DFT results

PBEsol on r2SCAN+rVV10 geometries predicts that an M-phase (P21/c) Hf₀.₅Zr₀.₅O₂ (010) film with 6 layers of metal ions and vacuum on both sides (hafnium and zirconium occupying alternate planes, 4 H₂O added to each face of the 27 Å² cell) (remark: not checked against measurements; some molecules are loosely bound and turn easily; sensitive to the arrangement of H) has an abs. face-to-face vacuum-level offset of 1.17 eV.
PBEsol on r2SCAN+rVV10 geometries gives an M-phase (P21/c) ZrO₂ (100) film with 6 layers of metal ions and vacuum on both sides (NH₃ coverage of 1 per 28 Å² on each side) (remark: not checked against measurements; sensitive to the arrangement of H) an abs. face-to-face vacuum-level offset of 0.00 eV.
r2SCAN+rVV10 gives an unsupported (001) thin film of brookite-phase TiO₂ with 6 cation layers (hkl in the 9.2 × 5.4 × 5.1 Å cell setting, 5 H₂O/50 Å² adsorbed on each face) (remark: not checked against measurements; some molecules are loosely bound and turn easily; sensitive to the arrangement of H) an abs. face-to-face vacuum-level offset of 0.74 eV and a shift in bulk-based ionization potential from the bare-slab value (averaged over both surfaces) of -1.12 eV.
r2SCAN on r2SCAN+rVV10 geometries gives an unsupported 2-cation-layer (010) slab cleaved from ferroelectric o-HfO₂ (Pca21) (polar axis along c, 2 H₂O adsorbed on each surface per 26 Å² cell) (remark: not checked against measurements; sensitive to the arrangement of H) an abs. face-to-face vacuum-level offset of 0.00 eV.